Simulation summary

crystal & space group & functional & result \\
\hline
Rb2ThI5Br & I4mm, No. 107 & r2SCAN+rVV10 & ab-plane hole mass 1.4 m_e; m$_{h}$* (∥ c) 0.83 m_e \\
Sc$_{3}$AgO & Cmcm & r2SCAN meta-GGA & computed energy gap 0.00 eV \\
TiMnIrAl & I$\bar{4}$m2 & r2SCAN meta-GGA & K$_{0}$ 164 GPa \\
YScBrCl$_{2}$ & C2/m & r2SCAN meta-GGA & band gap E$_{g}$ neglecting spin-orbit coupling (r2SCAN) 0.79 eV \\
Ta$_{4}$ZnGeC$_{2}$ & P$\bar{6}$m2 & r2SCAN meta-GGA & computed band gap with SOC 0.00 eV \\
Hg$_{2}$TaF$_{6}$ & Cmmm & r2SCAN+rVV10 & interband ε$_{2}$ at 0.5 eV 0.00; interband ε$_{2}$ at 0.75 eV 0.00; interband ε$_{2}$ at 1 eV 0.00; interband ε$_{2}$ at 1.25 eV 0.00; interband ε$_{2}$ at 1.5 eV 0.00; interband ε$_{2}$ at 2 eV 0.00 \\
K$_{2}$Li$_{2}$IrO$_{4}$ & C2/m & r2SCAN meta-GGA & E_above_hull 44 meV per atom; cohesion energy 4.13 eV atom⁻¹; volumetric mass density 5.36 g/cm³; formation energy per atom including spin-orbit coupling -1.546 eV atom⁻¹; SOC-corrected cohesive energy 4.06 eV atom⁻¹ \\
Cs$_{2}$NbTeS$_{2}$ & C2/m & r2SCAN+rVV10 & Cs 5p electron count per atom (filled states) 6.0; mean energy of the filled cesium 5p states measured from the valence band edge -8.79 eV; Nb 4d electron count per atom (filled states) 4.0; Te 5s electron count per atom (filled states) 1.8; mean energy of the filled tellurium 5s states measured from the valence band edge -10.43 eV; Te 5p electron count per atom (filled states) 4.8 \\
HfZrRh$_{2}$Cu$_{2}$In$_{2}$ & P$\bar{4}$m2 & r2SCAN meta-GGA & formation enthalpy -0.51 eV atom⁻¹ \\
BaAuTeF & P4/nmm & r2SCAN+rVV10 & E_above_hull 56 meV per atom; cohesion energy 4.45 eV atom⁻¹; volumetric mass density 8.37 g/cm³; formation energy per atom including spin-orbit coupling -2.076 eV atom⁻¹ \\
fcc Tm & - & r2SCAN meta-GGA & ⟨V$_{Bader}$⟩(Tm) 29.7 Å3 \\
UMn$_{4}$P$_{2}$ & P4$_{2}$/mnm & r2SCAN meta-GGA & U 6d electron count per atom (filled states) 3.0; U 5f electron count per atom (filled states) 3.1; centre of gravity of the occupied U 5f states with respect to the Fermi energy -0.60 eV; Mn 3d electron count per atom (filled states) 5.7; centre of gravity of the occupied Mn 3d states with respect to the Fermi energy -3.03 eV; P 3p electron count per atom (filled states) 3.9 \\
C2H6KN4O4P & Fdd2 & r2SCAN+rVV10 & dE_g/dP -24.8 meV/GPa; computed derivative of the band gap with respect to ln V 0.79 eV; computed volume deformation potential of the minimum direct band gap 0.46 eV; modulus of hydrostatic compression 31.8 GPa \\
La6MgCu & I4/mmm & r2SCAN meta-GGA & average volume per atom 33.2 A^3/atom \\
CoRhTiSe4 & Cm & r2SCAN shifted to the HSE06 gap & RI (long-wavelength limit) 4.56; ε$_{inf}$ 20.8; real part of the complex refractive index at 589 nm 4.05; Δn(λ → ∞) 0.305; double refraction for 589 nm light 0.601; optical absorption edge at 1 μm⁻¹ (direct transitions only) 0.79 eV \\
Ca$_{3}$SbTe & Cmce & r2SCAN+rVV10 & formation enthalpy -1.32 eV atom⁻¹ \\